Calculated properties

diamond cubic Si, (H_i + Pd_Si) complex, q = +1, point group Cs by r²SCAN -> d(H–Si) at the defect (64-atom host supercell, 1 k-point) 1.608 Å, total spin moment m_spin 0 μ_B